According to harmonic transition-state theory on rev-vdW-DF2, the splitting of an adsorbed P2 molecule into 2 P adatoms on Ru(10-15) (remark: this method missed its lab check on barriers; the saddle has no imaginary mode on a rigid slab) has a log10 of the forward rate constant in s⁻¹ at 200 °C of 12.5, a log10 of the forward rate constant in s⁻¹ at 300 °C of 12.5, a log10 of the forward rate constant in s⁻¹ at 400 °C of 12.5 and a 300 °C reverse rate constant per site at unit coverages, log10(k/s⁻¹) of -3.0.
According to harmonic transition-state theory on rev-vdW-DF2, the reaction AlH(acac)* → AlH* + acac* on Ni(111) (acac: acetylacetonate) (remark: this method missed its lab check on barriers; only an estimate, as no saddle converged; further bonds break past the saddle) has a log10 of the forward rate constant in s⁻¹ at 200 °C of -9.8, a log10 of the forward rate constant in s⁻¹ at 300 °C of -6.0, a log10 of the forward rate constant in s⁻¹ at 400 °C of -3.4 and a 300 °C reverse rate constant per site at unit coverages, log10(k/s⁻¹) of 7.0.
At the harmonic transition-state theory on optB88-vdW//rev-vdW-DF2 level, the fragmentation of cyclo[CH(SiH2)CHCHCHCH] into cyclopentadienyl and SiH2 (all species adsorbed) on the (021) plane of C49-TiSi2 (Si termination, axes ordered a < c < b) (remark: the same calculation in rev-vdW-DF2 missed its lab check on barriers) shows a log10 of the forward rate constant in s⁻¹ at 200 °C of 8.3, a log10 of the forward rate constant in s⁻¹ at 300 °C of 9.5, a log10 of the forward rate constant in s⁻¹ at 400 °C of 10.4 and a 300 °C reverse rate constant per site at unit coverages, log10(k/s⁻¹) of 7.4.
According to harmonic transition-state theory on optB88-vdW//rev-vdW-DF2, the reaction cyclo[C(CH2CH3)(Si)CHCHCHCH]* → (EtCp)* + Si* on Ni/Si-terminated NiSi(111) (remark: the same calculation in rev-vdW-DF2 missed its lab check on barriers) has a log10 of the forward rate constant in s⁻¹ at 200 °C of 10.2, a log10 of the forward rate constant in s⁻¹ at 300 °C of 10.8, a log10 of the forward rate constant in s⁻¹ at 400 °C of 11.3 and a 300 °C reverse rate constant per site at unit coverages, log10(k/s⁻¹) of 4.3.
At the harmonic transition-state theory on rev-vdW-DF2 level, the elementary step TaF3* → TaF2* + F* on the N-terminated (10-11) surface of ε-phase TaN (remark: this method missed its lab check on barriers) shows a log10 of the forward rate constant in s⁻¹ at 200 °C of 8.4, a log10 of the forward rate constant in s⁻¹ at 300 °C of 9.1, a log10 of the forward rate constant in s⁻¹ at 400 °C of 9.7, a 300 °C reverse rate constant per site at unit coverages, log10(k/s⁻¹) of 4.4 and a log10 of the reaction probability per gas-surface collision at 300 °C of 0.0.
At the harmonic transition-state theory on r²SCAN+rVV10//rev-vdW-DF2 level, the reaction [CH3][N]1[SiH]2[N]([CH3])[C]12[CH3]* → cyclo[C(CH3)(NCH3)N(CH3)SiH]* on Ir(111) (remark: the same calculation in rev-vdW-DF2 missed its lab check on barriers; a pose with a barely broken bond is lower; it probably has a faster way to split; further bonds break past the saddle) shows a log10 of the forward rate constant in s⁻¹ at 200 °C of 8.9, a log10 of the forward rate constant in s⁻¹ at 300 °C of 9.6 and a log10 of the forward rate constant in s⁻¹ at 400 °C of 10.1.
At the harmonic transition-state theory on optB88-vdW//rev-vdW-DF2 level, the reaction AlHI2* → AlHI* + I* on Al-terminated θ-CuAl2(001) (remark: the same calculation in rev-vdW-DF2 missed its lab check on barriers) shows a log10 of the forward rate constant in s⁻¹ at 200 °C of 11.0, a log10 of the forward rate constant in s⁻¹ at 300 °C of 11.3, a log10 of the forward rate constant in s⁻¹ at 400 °C of 11.4, a 300 °C reverse rate constant per site at unit coverages, log10(k/s⁻¹) of 11.8 and a log10 of the reaction probability per gas-surface collision at 300 °C of 0.0.
According to harmonic transition-state theory on rev-vdW-DF2, the reaction Al(C2H5)3* → Al(C2H5)2* + C2H5* on Al/Ni-terminated NiAl(110) precovered with 3.2 C2H5 per nm² (0.94 nm² cell) (remark: this method missed its lab check on clean surfaces' barriers; the saddle has no imaginary mode on a rigid slab; may be too fast, as any rise to the separated fragments isn't counted) has a log10 of the forward rate constant in s⁻¹ at 200 °C of 10.9, a log10 of the forward rate constant in s⁻¹ at 300 °C of 11.2, a log10 of the forward rate constant in s⁻¹ at 400 °C of 11.4 and a base-10 logarithm of the reaction probability per incident gas molecule at 300 °C, if not blocked by the layer of -0.3.
According to harmonic transition-state theory on r²SCAN+rVV10//rev-vdW-DF2, the reaction Ti(NH3)Br2* → Ti(NH2)Br2* + H* on N/Ti-terminated TiN(100) (remark: the same calculation in rev-vdW-DF2 missed its lab check on barriers) has a log10 of the forward rate constant in s⁻¹ at 200 °C of 7.3, a log10 of the forward rate constant in s⁻¹ at 300 °C of 8.1, a log10 of the forward rate constant in s⁻¹ at 400 °C of 8.7 and a 300 °C reverse rate constant per site at unit coverages, log10(k/s⁻¹) of 2.5.
At the harmonic transition-state theory on RPBE//rev-vdW-DF2 level, the reaction MoCl5* → MoCl4* + Cl* on Mo(110) precovered with 5.3 Cl per nm² (1.12 nm² cell) (remark: the layer rearranges into a higher form than its reference, and a lower one may exist; it may split as it lands; the barrier may be too low, as DFT didn't follow the whole path) shows a log10 of the forward rate constant in s⁻¹ at 200 °C of 8.5, a log10 of the forward rate constant in s⁻¹ at 300 °C of 9.2, a log10 of the forward rate constant in s⁻¹ at 400 °C of 9.6 and a 300 °C reverse rate constant per site at unit coverages, log10(k/s⁻¹) of 0.6.
At the harmonic transition-state theory on RPBE//rev-vdW-DF2 level, CuI* + * → Cu* + I* on Cu(111), with * a surface site shows a log10 of the forward rate constant in s⁻¹ at 200 °C of 10.7, a log10 of the forward rate constant in s⁻¹ at 300 °C of 11.0, a log10 of the forward rate constant in s⁻¹ at 400 °C of 11.2, a 300 °C reverse rate constant per site at unit coverages, log10(k/s⁻¹) of 11.4 and a log10 of the reaction probability per gas-surface collision at 300 °C of 0.0.
According to harmonic transition-state theory on RPBE//rev-vdW-DF2, the reaction Co(iPr-amd)2* → Co(iPr-amd)* + iPr-amd* on Co/Si-terminated CoSi(100) (iPr-amd: N,N'-diisopropylacetamidinate) (remark: close to its periodic image, so may depend on the cell's size; may be bound too weakly, as this method favours another spin; the barrier may be far too high, as the path may not begin at the reactant's lowest pose; only an estimate, as no saddle converged) has a log10 of the forward rate constant in s⁻¹ at 200 °C of -0.2, a log10 of the forward rate constant in s⁻¹ at 300 °C of 2.1 and a log10 of the forward rate constant in s⁻¹ at 400 °C of 3.7.